Crystal  System  Method  Remark  Result
Hf$_{0.5}$Zr$_{0.5}$O$_{2}$ in the tetragonal P42/nmc structure with Ba replacing 3.12% of the cations, charge-balanced by vacancies on 1.56% of the O sites  polar-phase (111) in-plane lattice, ε$_{∥}$ = +3%, this phase in its lowest-energy epitaxial orientation, single quasirandom Zr$_{16}$Hf$_{15}$BaO$_{63}$ supercell  r2SCAN+rVV10  this method missed its lab check; the tetragonal cell is distorted, and is tetragonal only on average  mean static dielectric constant at fixed strain 30.0; out-of-plane static permittivity at fixed strain, fourfold axis about 55° from the film normal 24.6; minimum principal static dielectric constant (clamped, constant strain) 24.3; intermediate principal value of the clamped static dielectric tensor 26.6; ε$_{max}$^S (static, largest principal value) 39.1
HfO$_{2}$ in the tetragonal P42/nmc structure with Sc replacing 12.5% of the cations, charge-balanced by vacancies on 3.12% of the O sites  polar-phase (111) in-plane lattice, ε$_{∥}$ = -2%, this phase in its lowest-energy epitaxial orientation, single quasirandom Hf$_{28}$Sc$_{4}$O$_{62}$ supercell  PBEsol  the same calculation in r2SCAN+rVV10 missed its lab check; the tetragonal cell is distorted, and is tetragonal only on average  mean static dielectric constant at fixed strain 30.7; out-of-plane static permittivity at fixed strain, fourfold axis about 55° from the film normal 35.8; minimum principal static dielectric constant (clamped, constant strain) 22.0; intermediate principal value of the clamped static dielectric tensor 29.6; ε$_{max}$^S (static, largest principal value) 40.6
Ruddlesden-Popper Sr2TiO4  (001) film at +3% biaxial strain, space group Fmm2, the ideal Ruddlesden-Popper cell's axes a ≤ b, single domain at 0 K and fixed strain  r2SCAN+rVV10 with PBEsol's Born charges and ε∞  this method missed its lab check; functionals give different space groups; the cell is polar, so this may be a frozen ferroelectric's response  orientationally averaged static dielectric constant 81.7; through-thickness static relative permittivity 16.2; static κ along the a axis 114; b-axis static dielectric constant 114; static relative permittivity along the c axis 16.2
Pca21-phase ZrO$_{2}$ doped with 6.25% Y and 6.25% Sc (cation-site basis) and containing 3.12% compensating O vacancies (O-site basis)  unstressed, disorder represented by a single Zr$_{28}$Y$_{2}$Sc$_{2}$O$_{62}$ quasirandom cell  r²SCAN  a more distorted form of the stress-free polar phase is lower  mean static dielectric constant at fixed strain 27.0; ε$_{a}$ at fixed strain (static, long axis) 21.8; static dielectric tensor component ε$_{22}$ at constant strain 26.5; low-frequency dielectric constant along [001], the polar axis, at constant strain 32.7
Hf$_{0.5}$Zr$_{0.5}$O$_{2}$ with the monoclinic P21/c structure, Ca acceptors on 6.25% of the cation sublattice, O-site vacancies (3.12%) providing charge compensation  polar-phase (111) in-plane lattice, ε$_{∥}$ = +2%, this phase in its lowest-energy epitaxial orientation, single quasirandom Hf$_{15}$Zr$_{15}$Ca$_{2}$O$_{62}$ supercell  LDA  not checked against measurements  mean static dielectric constant at fixed strain 18.9; static permittivity normal to the film at fixed strain, with its long axis at about 55° to the film's normal, its twofold axis at about 55° to the film's normal and the normal within its obtuse angle 19.6; average high-frequency dielectric constant ε$_{∞}$ 5.15; minimum principal static dielectric constant (clamped, constant strain) 16.4; intermediate principal value of the clamped static dielectric tensor 19.8; ε$_{max}$^S (static, largest principal value) 20.6
polar orthorhombic (Pca21) ZrO2  (111) film at +3% biaxial strain  PBEsol  not checked against measurements  mean static dielectric constant at fixed strain 32.2; ε$_{zz}$^S (static, z along the film normal) 31.2; average high-frequency dielectric constant ε$_{∞}$ 5.49; ε$_{a}$ at fixed strain (static, long axis) 23.8; static dielectric tensor component ε$_{22}$ at constant strain 35.1; low-frequency dielectric constant along [001], the polar axis, at constant strain 37.8
Hf$_{0.5}$Zr$_{0.5}$O$_{2}$ in the tetragonal P42/nmc structure with Mg replacing 3.12% of the cations, charge-balanced by vacancies on 1.56% of the O sites  polar-phase (111) in-plane lattice, ε$_{∥}$ = +1%, this phase in its lowest-energy epitaxial orientation, single quasirandom Zr$_{16}$Hf$_{15}$MgO$_{63}$ supercell  PBEsol  the same calculation in r2SCAN+rVV10 missed its lab check; the tetragonal cell is distorted, and is tetragonal only on average  mean static dielectric constant at fixed strain 37.1; out-of-plane static permittivity at fixed strain, fourfold axis about 55° from the film normal 33.3; minimum principal static dielectric constant (clamped, constant strain) 21.2; intermediate principal value of the clamped static dielectric tensor 41.5; ε$_{max}$^S (static, largest principal value) 48.5
polar orthorhombic (Pca21) Hf0.5Zr0.5O2 with Sr on 3.12% of the cation sites and compensating vacancies on 1.56% of the O sites  (111) film at +3% biaxial strain, one quasi-random Zr16Hf15SrO63 cell  PBEsol  not checked against measurements  mean static dielectric constant at fixed strain 30.6; ε$_{zz}$^S (static, z along the film normal) 29.8; average high-frequency dielectric constant ε$_{∞}$ 5.24; ε$_{a}$ at fixed strain (static, long axis) 24.2; static dielectric tensor component ε$_{22}$ at constant strain 32.2; low-frequency dielectric constant along [001], the polar axis, at constant strain 35.5
monoclinic (P21/c) Hf0.5Zr0.5O2 with La on 6.25% of the cation sites and compensating vacancies on 1.56% of the O sites  clamped to the polar phase's (111) plane at -3% biaxial strain, in its own lowest orientation, one quasi-random Hf15Zr15La2O63 cell  PBEsol  not checked against measurements  mean static dielectric constant at fixed strain 21.0; static relative permittivity perpendicular to the film, strain fixed, long axis ~55° and twofold axis ~55° from the normal, normal in its acute angle 22.2; average high-frequency dielectric constant ε$_{∞}$ 5.18; minimum principal static dielectric constant (clamped, constant strain) 16.3; intermediate principal value of the clamped static dielectric tensor 21.3; ε$_{max}$^S (static, largest principal value) 25.4
perovskite compound BaZrO$_{3}$  monodomain C2/m phase under (111) epitaxial strain of 0%, referred to pseudocubic axes a ≤ b ≤ c, fixed-strain response at 0 K  r2SCAN+rVV10 with PBEsol's Born charges and ε∞  not checked against measurements; its symmetry isn't settled  orientationally averaged static dielectric constant 48.7; through-thickness static relative permittivity 48.4; static κ along the a axis 49.1; b-axis static dielectric constant 49.1; static relative permittivity along the c axis 47.9
anatase TiO2 with 2 Er for Ti and 1 O vacancy in 12 formula units  lowest arrangement found, stress-free, space group P1, the ideal anatase cell's axes a ≤ b, single domain at 0 K and fixed strain  LDA  the same calculation in r2SCAN+rVV10 missed its lab check  orientationally averaged static dielectric constant 34.2; static κ along the a axis 45.5; b-axis static dielectric constant 36.2; static relative permittivity along the c axis 21.0
t-phase HfO$_{2}$ (space group P42/nmc) with 6.25 cation% Sn  polar-phase (111) in-plane lattice, ε$_{∥}$ = 0%, this phase in its lowest-energy epitaxial orientation, single quasirandom Hf$_{30}$Sn$_{2}$O$_{64}$ supercell  r²SCAN  the same calculation in r2SCAN+rVV10 missed its lab check; the tetragonal cell is distorted, and is tetragonal only on average  mean static dielectric constant at fixed strain 53.4; out-of-plane static permittivity at fixed strain, fourfold axis about 55° from the film normal 49.8; minimum principal static dielectric constant (clamped, constant strain) 17.2; intermediate principal value of the clamped static dielectric tensor 63.5; ε$_{max}$^S (static, largest principal value) 79.4
Ce-doped polar orthorhombic ZrO$_{2}$ (Pca2₁) with Ce on 12.5% of cation sites  film orientation (111), +2% biaxial strain, Zr$_{28}$Ce$_{4}$O$_{64}$ simulation cell, one quasi-random structure  r2SCAN+rVV10  not checked against measurements  mean static dielectric constant at fixed strain 31.0; ε$_{zz}$^S (static, z along the film normal) 29.6; average high-frequency dielectric constant ε$_{∞}$ 5.29; ε$_{a}$ at fixed strain (static, long axis) 24.4; static dielectric tensor component ε$_{22}$ at constant strain 32.3; low-frequency dielectric constant along [001], the polar axis, at constant strain 36.4
tetragonal (P42/nmc) ZrO2 with Cr on 18.8% of the cation sites and compensating vacancies on 4.69% of the O sites  stress-free, one quasi-random Zr26Cr6O61 cell  LDA  the same calculation in r2SCAN+rVV10 missed its lab check; the tetragonal cell is distorted, and is tetragonal only on average; the gap is narrow, which makes responses unsure  mean static dielectric constant at fixed strain 30.3; minimum principal static dielectric constant (clamped, constant strain) 24.0; intermediate principal value of the clamped static dielectric tensor 25.1; ε$_{max}$^S (static, largest principal value) 41.8
Hf$_{0.25}$Zr$_{0.75}$O$_{2}$ with the monoclinic P21/c structure, Sr acceptors on 3.12% of the cation sublattice, O-site vacancies (1.56%) providing charge compensation  unstressed, disorder represented by a single Zr$_{24}$Hf$_{7}$SrO$_{63}$ quasirandom cell  r2SCAN+rVV10  -  mean static dielectric constant at fixed strain 19.3; minimum principal static dielectric constant (clamped, constant strain) 15.9; intermediate principal value of the clamped static dielectric tensor 20.3; ε$_{max}$^S (static, largest principal value) 21.6
polar orthorhombic (Pca21) Hf0.5Zr0.5O2 with Gd on 6.25% of the cation sites, Sc on 6.25% of the cation sites and compensating vacancies on 3.12% of the O sites  stress-free, one quasi-random Hf14Zr14Gd2Sc2O62 cell  r²SCAN  the polar phase is strongly distorted  mean static dielectric constant at fixed strain 26.9; ε$_{a}$ at fixed strain (static, long axis) 21.3; static dielectric tensor component ε$_{22}$ at constant strain 27.4; low-frequency dielectric constant along [001], the polar axis, at constant strain 32.1